DFT results

Compound  Symmetry  Functional  Refractive index at long wavelengths  Electronic permittivity  Refractive index at 589 nm  Birefringence at long wavelengths  Birefringence at 589 nm  Abbe number
Sr4V2O4(Se2O5)(SeO3)4  Fdd2  r²SCAN shifted to the HSE06 gap  1.89  3.56  1.93  0.012  0.019  29